DFT results

Q: What does LAK + Boltzmann transport with a constant mean free path give for B2 TlMg (at the r2SCAN equilibrium geometry) (remark: the same calculation in r2SCAN missed its lab check)?
A: The apparent carrier density from the size of the mean Hall coefficient at 295 K is 8.19 ×10²² cm⁻³ and the Hall mobility at 295 K per nm of mean free path is 0.854 cm²/(V s).

Task: estimate the transition-state theory on r²SCAN+rVV10 result for a single Ag adatom at an A-type step on Ag(111) (remark: this method missed its lab check on barriers; only a scale, as the barrier is under 3 kT).
Answer: rate per path of hopping on the terrace (25 °C) 1e+11 s⁻¹, rate per path of hopping on the terrace (100 °C) 1.7e+11 s⁻¹, rate per path of hopping on the terrace (250 °C) 3.1e+11 s⁻¹ and rate per path of hopping on the terrace (400 °C) 4.2e+11 s⁻¹

Task: estimate the RPBE on r²SCAN geometries result for one impact of a neutral 6.8 eV Xe atom on bare Pt(111) (incident at 30° from the normal, on a line that passes 1.00 Å from Pt at the top and 1.90 Å from Pt at the top, slab at 0 K, at the moment of the greatest force on the projectile) (remark: not checked against measurements; one trajectory, not a mean).
Answer: potential energy (relative to the slab at rest and the projectile far away) 4.74 eV

Task: estimate the r²SCAN+rVV10 result for 6-atom iridium nucleus on α-cristobalite SiO2(101) bearing 4.9 single (non-geminal) silanols per nm² (energetically best mounded or standing shape) (remark: may include a change of the surface itself; the program warned about an electronic state).
Answer: shortest Ir-Ir distance within the cluster 2.34 Å, shortest distance to a surface O atom 2.01 Å, net Bader charge on the cluster -0.02 e, net Hirshfeld spin moment on the cluster 2.0 μB and adhesion energy against the free cluster frozen in this shape (positive if bound) 2.02 eV

Q: What does TASK on r²SCAN geometries give for InGaZnO4 (R3m) with Hf on 11.1% of the Ga sites (1.4×10²¹ cm⁻³) (crystal with Ga and Zn in separate layers, periodic array of neutral dopants, at the undoped r2SCAN lattice, no spin-orbit coupling) (remark: the same calculation in HSE06 missed its lab check)?
A: The Fermi level above the valence band edge is 3.959 eV, the rise of the absorption edge is 1.304 eV, the optical effective mass of the electrons is 0.479 m_e and the unscreened plasma energy is 1.98 eV.

Q: What does PBE0-D3(BJ)//ωB97X-D3(BJ) give for gaseous W(PF3)2⁺ (quartet, cation of: bis(trifluorophosphine)tungsten) (remark: a ground state's spin is unsure)?
A: The electronic energy of the sextet relative to the quartet is 0.10 eV.

Task: estimate the DFT-r2SCAN result for interstitial H at the metastable form of the coincidence interface of Al3Sc(111) with N-terminated wurtzite AlN(000-1) (one solute atom per 1.16 nm², matched at 4:13 surface cells, rotated by 13.9°, AlN strained by 3.2% and 3.2%) (remark: not checked against measurements; an idealized interface, with no sites tried inside the AlN; the clean interface may be only metastable).
Answer: segregation energy from an interstitial site in bulk Al3Sc (negative if bound) (most stable site) -1.23 eV

Q: What does ωB97X-D3(BJ) give for gaseous HfFCl2⁺ (singlet, cation of: dichlorofluorohafnium)?
A: The Hf-F distance is 1.846 Å, the Hf-Cl distance (center to ligand) is 2.255 Å, the Cl-Hf-Cl angle is 111 degrees and the Cl-Hf-F angle is 111 degrees.

Task: estimate the ωB97X-D3(BJ) result for gaseous InClBr2⁺ (doublet, cation of: dibromochloroindium).
Answer: In-Cl distance 2.218 Å, In-Br distance (center to ligand) 2.476 Å, Br-In-Br angle 73 degrees, smallest Br-In-Cl angle 143 degrees and largest Br-In-Cl angle 144 degrees

Task: estimate the LAK with a full core hole on r²SCAN geometries result for an O atom (of a hydroxyl; neighbours In at 2.20 Å (which has 5 O), In at 2.21 Å (6 O), In at 2.38 Å (6 O); H at 1.009 Å; 1.01 Å from the defect) at interstitial H (charge +1; as a hydroxyl; nearest metals In at 2.6 Å, In at 2.6 Å, In at 2.8 Å, In at 2.9 Å and In at 3.1 Å) in amorphous indium gallium zinc oxide with an atomic ratio of In:Ga:Zn = 3:1:1 (1 eV smearing, energy calibration from the experimental ZnO peak position) (remark: such values missed their lab check; a learned potential made the glass).
Answer: onset of the O K-edge absorption (where the cross-section reaches 0.25 Mb) 533.27 eV, centroid of the O K-edge absorption (over 528 to 548 eV) 539.03 eV, peak energy of the O K-edge absorption (1st of 2 peaks) 534.7 eV and peak energy of the O K-edge absorption (2nd of 2 peaks) 538.9 eV

Task: estimate the DFT-HSE06 result for O substituting for Se in free-standing monolayer InSe (remark: such sites, shapes and spins missed their lab check).
Answer: net spin moment (charge 0) 0.0 μB, distance from the O atom to its nearest neighbour, In (charge 0) 2.15 Å and Bader charge of the O atom (charge 0) -1.27 e

Task: estimate the DFT-r2SCAN result for interstitial H in amorphous In-Zn oxide (In:Zn = 1:3) (charge -1, as a hydroxyl whose O is bonded to Zn at 2.05 Å, In at 2.23 Å, In at 2.27 Å, with the next O 2.15 Å from H) (remark: a learned potential made the glass; this method's wavenumbers just missed their lab check).
Answer: harmonic O-H stretch wavenumber 3600 cm-1, O-H bond length 0.974 Å and Bader charge of H 0.60 e

Task: estimate the B2GP-PLYP-D3(BJ)//ωB97X-D3(BJ) result for gaseous IrCl3Br (name: bromotrichloroiridium) (remark: not checked against measurements; a ground state's spin is unsure).
Answer: vertical ionization energy 10.15 eV, adiabatic ionization energy 8.90 eV, vertical electron affinity 4.22 eV and adiabatic electron affinity 4.44 eV

Q: What does DFT-r2SCAN give for a single La impurity in phosphosilicate glass at 1 P : 8 Si (for q = +2, averaged over cells with only the lowest-energy site of each counted) (remark: the glass is a bond-switching model; an electronic state is unsure)?
A: The Bader charge of La is 2.11 e and the net spin moment is 1 μB.

Q: What does ωB97M-V//ωB97X-D3(BJ) give for the gas-phase dissociative ionization e⁻ + n-C3F7I → n-C3F7⁺ + I + 2 e⁻ (parent molecule: heptafluoro-1-iodopropane)?
A: The thermochemical threshold energy at 0 K is 11.19 eV.

Task: estimate the r²SCAN+rVV10//rev-vdW-DF2 result for the reaction Cu(hfac)2* → Cu(CF3C(O)CC(CF3)O)(hfac)* + H* on Al-terminated θ-CuAl2(001) precovered with 1.1 hfac per nm² (1.83 nm² cell, hfac: hexafluoroacetylacetonate) (remark: the same calculation in rev-vdW-DF2 missed its lab check on clean surfaces' barriers; the surface itself rearranges; the layer rearranges into a higher form than its reference, and a lower one may exist).
Answer: activation barrier from the adsorbed reactant 2.93 eV, energy of the transition state relative to the gas-phase reactant -3.31 eV and energy of the transition state less that on the clean surface, both relative to the gas 0.60 eV

Q: What does ωB97X-D3(BJ) give for gaseous Mo(allyl)(CO) (name: (allyl)(carbonyl)molybdenum) (remark: a ground state's spin is unsure)?
A: The Hirshfeld charge on the Mo atom is 0.53 e, the Hirshfeld charge on the allyl ligand is -0.24 e, the Hirshfeld charge on the carbonyl ligand is -0.29 e, the Hirshfeld spin population on the Mo atom is 0.92, the Hirshfeld spin population on the allyl ligand is 0.12 and the Hirshfeld spin population on the carbonyl ligand is -0.03.

Q: What does transition-state theory on optB88-vdW//r²SCAN+rVV10 give for the reaction Hf(OtBu)4 → C16H35HfO4* + H* (by C-H scission; Hf(OtBu)4 = tetrakis(tert-butoxo)hafnium) at a full inhibitor layer of aniline (bound by aniline → C6H6N* + ½ H2; 5.4 per nm²) on Cu (111), bare (1.48 nm² slab cell, gas phase at 10 Pa) (remark: not checked against measurements; a surface atom is drawn up, over an unknown barrier; from a constrained structure, not a true saddle; with estimated vibrations)?
A: The log10 of the rate constant of the reaction from the adsorbed state in s⁻¹ (250 °C) is -19.0.

Task: estimate the DFT-PBEsol result for AlSb (space group F-43m).
Answer: distance from Sb to Al (the 4 nearest Al) 2.67 Å and stretching force constant between Sb and Al (the 4 nearest Al) 5.0 eV/Å²

Task: estimate the ωB97M-V//ωB97X-D3(BJ) result for the gas-phase fragmentation of the rearranged RuO2I2⁺ cation to RuOI2⁺ and atomic oxygen (remark: not checked against measurements).
Answer: dissociation energy at 0 K 3.57 eV

Task: estimate the optB88-vdW//rev-vdW-DF2 result for the dissociation of adsorbed C2H5 into adsorbed C2H4 and H on Ir(111) (remark: not checked against measurements).
Answer: reaction energy (each species adsorbed separately) -0.25 eV

Q: What does DFT-PBEsol give for Ti2GaC MAX phase (space group P63/mmc) (r2SCAN structure)?
A: The mean Fermi velocity is 4.84 ×10⁵ m/s.

Q: What does transition-state theory on RPBE//r²SCAN+rVV10 give for the reaction GeH4(g) → GeH3* + H* (dissociative adsorption; GeH3 goes to the C atom and H to the Si atom) at the two atoms of one dimer (bare Si and bare C) on clean Si(001)-2×1 (2.36 nm² cell) (remark: r2SCAN+rVV10 missed its lab check on barriers)?
A: The log10 of the rate of crossing the barrier in s⁻¹ (from the gas at 1 Torr, per free site, 400 °C) is -0.9, the log10 of the rate of crossing the barrier in s⁻¹ (from the gas at 1 Torr, per free site, 600 °C) is -0.1, the log10 of the rate of crossing the barrier in s⁻¹ (from the gas at 1 Torr, per free site, 800 °C) is 0.5 and the log10 of the rate of crossing the barrier in s⁻¹ (from the gas at 1 Torr, per free site, 1000 °C) is 0.9.

Task: estimate the PBE0-D3(BJ)//ωB97X-D3(BJ) result for the splitting of a free TaClBr3 molecule into neutral TaClBr2 and Br fragments (remark: not checked against measurements; a ground state's spin is unsure).
Answer: bond dissociation energy at 0 K 3.83 eV